{"formula": "hexagonal MoS₂(0001)/tetragonal ZrO₂(101) interface", "xc": "r2SCAN+rVV10", "work of separation [J/m²]": 0.355, "shortest distance across [Å]": 2.95, "interface dipole [eV]": 0.0416}
{"formula": "Fm-3m Au(100) on Fm-3m ZrC(100)", "xc": "r2SCAN+rVV10", "work of separation [J/m²]": 2.45, "shortest distance across [Å]": 2.15, "contact potential [eV]": 1.01}
{"formula": "Pt(111)/Zr₂InN(0001) interface", "xc": "r2SCAN+rVV10", "work of separation [J/m²]": 6.19, "shortest distance across [Å]": 2.53, "contact potential [eV]": 1.19}
{"formula": "NaCl(100)/SrTiO₃(100) interface", "xc": "r2SCAN+rVV10", "work of separation [J/m²]": 1.10, "shortest distance across [Å]": 2.53, "interface dipole [eV]": 0.293}
{"formula": "SrSe(100)/BaMg₂Bi₂(0001) interface", "xc": "r2SCAN+rVV10", "work of separation [J/m²]": 0.710, "shortest distance across [Å]": 2.70, "interface dipole [eV]": -0.876}
{"formula": "Co₂FeAl(100)/LiOH(001) interface", "xc": "r2SCAN+rVV10", "remark": "this method failed a lab check: work of separation", "work of separation [J/m²]": 0.467}
{"formula": "hexagonal BN(0001)/BeS(111)B interface", "xc": "r2SCAN+rVV10", "work of separation [J/m²]": 0.451, "shortest distance across [Å]": 1.93, "interface dipole [eV]": -1.90}
{"formula": "MgCl₂(0001)/InI(001) interface", "xc": "r2SCAN+rVV10", "work of separation [J/m²]": 0.176, "shortest distance across [Å]": 3.79, "interface dipole [eV]": -0.144}
{"formula": "cubic ZnS(110)/AgGaS₂(101) interface", "xc": "r2SCAN+rVV10", "work of separation [J/m²]": 0.714, "shortest distance across [Å]": 2.33, "interface dipole [eV]": 0.101}
{"formula": "CaS(100)/Ba₂NF(101̄4) interface", "xc": "r2SCAN+rVV10", "work of separation [J/m²]": 0.922, "shortest distance across [Å]": 2.46, "interface dipole [eV]": 2.02}
{"formula": "I-42m Zr3GeO8(001) on Pnna GeAsSe(001)", "xc": "r2SCAN+rVV10", "work of separation [J/m²]": 0.484, "shortest distance across [Å]": 3.04, "interface dipole [eV]": 0.759}
{"formula": "WC(112̄0)/hexagonal Co(0001) interface", "xc": "r2SCAN+rVV10", "work of separation [J/m²]": 4.51, "shortest distance across [Å]": 1.92, "contact potential [eV]": -0.351}